- ZrTe3 (space group P21/m): r²SCAN+D4, for the best-conducting or the mean polarisation energy ħω_pl of the lowest plasma resonance (highest-conductivity or mean polarisation) 17.23 eV
- LiMoO$_3$ (space group Pnma), wavelength: 633, thickness: 10: PBEsol, for the best-conducting or the mean polarisation energy ħω_pl of the lowest plasma resonance (highest-conductivity or mean polarisation) 1.96 eV
- ZrTa$_5$C$_3$ (space group P31m): r²SCAN, for the best-conducting or the mean polarisation energy ħω_pl of the lowest plasma resonance (highest-conductivity or mean polarisation) 21.80 eV
- Hg2GeSe (space group P-3m1): r²SCAN+rVV10, for the best-conducting or the mean polarisation energy ħω_pl of the lowest plasma resonance (highest-conductivity or mean polarisation) 11.60 eV
- KSrTa$_2$O$_6$ (space group P4/mmm): r²SCAN+rVV10, for the best-conducting or the mean polarisation energy ħω_pl of the lowest plasma resonance (highest-conductivity or mean polarisation) 1.97 eV
- Sr$_2$Mg$_{14}$Ga$_3$ (space group R$\bar{3}$m), wavelength: 350, thickness: 10: PBEsol, for the best-conducting or the mean polarisation energy ħω_pl of the lowest plasma resonance (highest-conductivity or mean polarisation) 10.90 eV
- ScTiNCl$_2$ (space group P3m1): r²SCAN+rVV10, for the best-conducting or the mean polarisation energy ħω_pl of the lowest plasma resonance (highest-conductivity or mean polarisation) 8.21 eV
- Li$_6$NiZn$_2$Si$_3$ (space group Imm2), wavelength: 555, thickness: 10: PBEsol, for the best-conducting or the mean polarisation energy ħω_pl of the lowest plasma resonance (highest-conductivity or mean polarisation) 1.69 eV
- In$_4$TaMoS$_4$ (space group P$\bar{6}$m2): r²SCAN, for the best-conducting or the mean polarisation energy ħω_pl of the lowest plasma resonance (highest-conductivity or mean polarisation) 9.29 eV
- MgZrOs2 (space group Fm-3m): r²SCAN+rVV10, for the best-conducting or the mean polarisation energy ħω_pl of the lowest plasma resonance (highest-conductivity or mean polarisation) 12.83 eV
- Pd$_5$HgIn$_4$ (space group R$\bar{3}$m): r²SCAN, for the best-conducting or the mean polarisation energy ħω_pl of the lowest plasma resonance (highest-conductivity or mean polarisation) 11.29 eV
- SrCa$_2$Pt (space group Cmcm): r²SCAN, for the best-conducting or the mean polarisation (remark: above a zero of ε1 at 3.01 eV that is too damped to count) energy ħω_pl of the lowest plasma resonance (highest-conductivity or mean polarisation) 9.16 eV
- fluorite-type AuGa$_2$: r²SCAN, for the best-conducting or the mean polarisation energy ħω_pl of the lowest plasma resonance (highest-conductivity or mean polarisation) 14.73 eV
- Li$_3$F$_2$ (space group P$\bar{3}$m1), wavelength: 633, thickness: 10: PBE, for the best-conducting or the mean polarisation energy ħω_pl of the lowest plasma resonance (highest-conductivity or mean polarisation) 3.19 eV, photon energy at which the interband ε$_2$ reaches 1 for the best-conducting or the mean polarization 10.01 eV
- SrHgTl$_2$ (space group Cmcm): r²SCAN, for the best-conducting or the mean polarisation energy ħω_pl of the lowest plasma resonance (highest-conductivity or mean polarisation) 9.51 eV
- SrHf3S6 (space group C2/m), wavelength: 633, thickness: 10: PBEsol, for the best-conducting or the mean polarisation energy ħω_pl of the lowest plasma resonance (highest-conductivity or mean polarisation) 1.55 eV
- Sc4S5 (space group I4/m): r²SCAN, for the best-conducting or the mean polarisation energy ħω_pl of the lowest plasma resonance (highest-conductivity or mean polarisation) 1.75 eV
- Li$_2$CuGe (space group Fm$\bar{3}$m): r²SCAN, for the best-conducting or the mean polarisation (remark: above a zero of ε1 at 2.26 eV that is too damped to count) energy ħω_pl of the lowest plasma resonance (highest-conductivity or mean polarisation) 13.91 eV
- RbAuC$_4$ (space group P6/mmm): r²SCAN+rVV10, for the best-conducting or the mean polarisation energy ħω_pl of the lowest plasma resonance (highest-conductivity or mean polarisation) 1.58 eV
- ThRu (space group Cmcm): r²SCAN, for the best-conducting or the mean polarisation energy ħω_pl of the lowest plasma resonance (highest-conductivity or mean polarisation) 13.12 eV
- Ta2CS2 (space group P63/mmc): r²SCAN, for the best-conducting or the mean polarisation energy ħω_pl of the lowest plasma resonance (highest-conductivity or mean polarisation) 0.58 eV
- Pt$_4$Al$_5$Si$_3$ (space group I$\bar{4}$2m): r²SCAN, for the best-conducting or the mean polarisation energy ħω_pl of the lowest plasma resonance (highest-conductivity or mean polarisation) 2.53 eV
- NiAuAl4 (space group I41/amd): r²SCAN, for the best-conducting or the mean polarisation energy ħω_pl of the lowest plasma resonance (highest-conductivity or mean polarisation) 16.73 eV
- SrCaAl$_4$ (space group F$\bar{4}$3m): r²SCAN, for the best-conducting or the mean polarisation energy ħω_pl of the lowest plasma resonance (highest-conductivity or mean polarisation) 12.87 eV
- LiIrGa (space group P63/mmc): r²SCAN, for the best-conducting or the mean polarisation (remark: above a zero of ε1 at 3.84 eV that is too damped to count) energy ħω_pl of the lowest plasma resonance (highest-conductivity or mean polarisation) 15.51 eV
- PtAlGe (space group Pnma), wavelength: 633, thickness: 10: PBEsol, for the best-conducting or the mean polarisation energy ħω_pl of the lowest plasma resonance (highest-conductivity or mean polarisation) 17.94 eV
- HgTaS2 (space group Pbcm): r²SCAN+rVV10, for the best-conducting or the mean polarisation energy ħω_pl of the lowest plasma resonance (highest-conductivity or mean polarisation) 1.60 eV
- PdTeSe (space group P$\bar{3}$m1): r²SCAN+rVV10, for the best-conducting or the mean polarisation (remark: above a zero of ε1 at 5.18 eV that is too damped to count) energy ħω_pl of the lowest plasma resonance (highest-conductivity or mean polarisation) 20.22 eV
- Hg$_5$O (space group P$\bar{3}$m1): r²SCAN+rVV10, for the best-conducting or the mean polarisation energy ħω_pl of the lowest plasma resonance (highest-conductivity or mean polarisation) 6.81 eV
- Li$_2$PbBi (space group Fm$\bar{3}$m): r²SCAN+rVV10, for the best-conducting or the mean polarisation energy ħω_pl of the lowest plasma resonance (highest-conductivity or mean polarisation) 3.95 eV
- KTaS2 (space group R-3m), wavelength: 633, thickness: 10: r²SCAN, for the best-conducting or the mean polarisation energy ħω_pl of the lowest plasma resonance (highest-conductivity or mean polarisation) 12.81 eV
- Ba2HfNbO6 (space group P4/mmm): r²SCAN+rVV10, for the best-conducting or the mean polarisation energy ħω_pl of the lowest plasma resonance (highest-conductivity or mean polarisation) 1.53 eV